Within rev-vdW-DF2//r2SCAN+rVV10, the reaction H* + H* → H2(g) (recombinative desorption) at the two atoms of one dimer (Ge-H and Ge-H) on otherwise clean Si0.75Ge0.25(001)-2×1, strained to the lattice of Si (−1.0%) (2.36 nm² cell) (remark: not checked against measurements; one random arrangement of the alloy; other bonds change too; the surface rearranged as it relaxed) is found to have a reaction energy (to the separated products) of 0.90 eV, a reaction energy (to the adsorbed products, before desorption) of 0.83 eV and a desorption energy of the gaseous product of 0.07 eV.

Within r2SCAN+rVV10, the reaction Si-O + NH3 → Si-NH2 + H-O of one molecule with one Si-O bond in amorphous Al2SiO5 (at one 1.57 Å bond picked for a low transition state, with the attacked Si bonded to 4 O, and the leaving O to 1 Si and 1 Al at an angle of 147° to the bond, before the molecule comes) (remark: a learned potential made the glass) is found to have a Bader charge of the attacked Si of 3.24 e and a Bader charge of the leaving O of -1.62 e.

Within B3LYP-D4/C-PCM with no outer waters, [Hf(C$_{10}$H$_{12}$N$_2$O$_8$)(H$_2$O)$_2$](aq) (dodecahedral, singlet, ligand bound by 2 amine N and 4 carboxyl O; ligand, in any protonation state: ethylenediaminetetraacetate) is found to have a highest harmonic wavenumber of 3820 cm-1.

Within r2SCAN+rVV10, one H2 molecule in amorphous Ta2O5 (at one cell's lowest site, centred 3.15 Å from the nearest atom of the undisturbed glass, closest contact H to O 2.85 Å) (remark: not checked against measurements; a learned potential made the glass) is found to have a solution energy (from the free gas, negative if bound) of -0.17 eV and a zero-point correction to the solution energy of 0.04 eV.

Within ωB97M-V/C-PCM//B3LYP-D4, the aqueous cleavage of the Si-O bond of Si(OH)-O at a bridgehead of the cage Si(OSiH2O)3SiH (a cluster model of SiO2) by H3PO4 (3 added explicit waters, c(etchant) = 1 mol/L, along the associative path) (remark: this method missed its lab check) is found to have a Gibbs energy barrier at 25 °C (largest rise from the reactants or any minimum reached first) of 78.5 kJ/mol and a log10 of the Eyring rate per bond in s⁻¹ (25 °C, 1 mol/L of etchant) of -1.0.

HfCl4 adsorbed on a full inhibitor layer of 2,2,6,6-tetramethyl-3,5-heptanedione (enol) (bound by Hthd + OH* → C11H19O2* + H2O; 1.4 per nm²) on a-SiO$_2$ (4.1 OH/nm²) (A = 1.45 nm², P = 10 Pa) was studied in transition-state theory on HSE06-D3(BJ)//r2SCAN+rVV10 (remark: not checked against measurements; one patch of a glass that a learned potential made; the reference layer relaxed to a lower form; the slab has a lower form; with estimated vibrations), where its log10 of the equilibrium fractional coverage by the intact molecule, ignoring reactions (250 °C) equals -3.8.

V_O near the a-Al$_2$O$_3$/a-In$_3$GaZn$_2$O$_8$ interface (2.6 Å into the amorphous In3GaZn2O8 from interface 1, total charge +1, reaction: H in the O vacancy → the vacancy + H on a nearby anion) was studied in r²SCAN (remark: one path at one site in one model; an end point may not be fully relaxed; may include a change elsewhere in the stack; the path dips below its end; the products have a lower arrangement; not checked against measurements), where its reaction energy (final less initial state) equals 0.15 eV.

Within r2SCAN+rVV10, the reaction SiCl4(g) → SiCl3* + Cl* (dissociative adsorption; SiCl3 goes to the Si atom and Cl to the C atom) at an atom of a step's edge and a top atom bonded to it (bare C and bare Si) on otherwise H-covered 4H-SiC(0001) with bilayer steps (2.62 nm² cell) is found to have a length of the new Si-Si bond in the product of 2.43 Å and a length of the new Cl-C bond in the product of 1.83 Å.

Within PBE0-D4//rev-vdW-DF2, bulk solid Zn(C10H22N2)Cl2 (C10H22N2 structure in SMILES: CN(C)C1CCCCC1N(C)C) (molecular crystal, P21/c, Z = 4 (primitive cell), ordered model of the disordered structure) (remark: the same calculation in rev-vdW-DF2 missed its lab check on differences between like compounds) is found to have a static sublimation energy (no vibrations) of 128.5 kJ/mol, a sublimation enthalpy at 298 K (estimated as the static energy minus 2RT) of 123.5 kJ/mol and a D4 dispersion part of the static sublimation energy of 92.6 kJ/mol.

Within PBEsol on r2SCAN+rVV10 geometries, an MFM capacitor at V = 0 (film: Pca21 Hf$_{0.5}$Zr$_{0.5}$O$_2$ (001), both electrodes: Mo (110)) (8 cation planes thick, ordered alloy, bcc Mo strained to fit the film, abrupt single-domain model, polarization counted from cubic fluorite, polarized from bottom to top, with one O vacancy in the outermost layer at the bottom interface, one per 79 Å², neutral cell) (remark: not checked against measurements) is found to have a vacancy formation energy (relative to O2 at 0 K, uncorrected) of 4.20 eV.

A free-standing 0.47 nm diameter [010] nanowire of Ni2Si (Pnma) (6 atoms per repeat, as Ni4Si2) was studied in PBEsol on rescaled r2SCAN geometries (remark: this method missed its lab check on elements' work functions), where its work function equals 4.31 eV.

Within r²SCAN, the Au-rich antiphase boundary on (1 1 1) with displacement vector 1/2[1 0 0] in fluorite AuAl2 (remark: not checked against measurements) is found to have an antiphase boundary energy (at the chemical potential of elemental Al) of 0.887 J/m².